{"formula": "rhombohedral HgGe2S2", "sg": "#166", "case": "P_S, substituted fraction x = 1/14", "xc": "PET-OMat-S+D3(BJ) (machine-learned potential)", "energy of substitution [eV]": 0.69}
{"formula": "orthorhombic MgAg2GeS4", "sg": "#31", "case": "Si_Ge, substituted fraction x = 1/4", "xc": "r²SCAN+D3(BJ)", "energy of substitution [eV]": -1.07}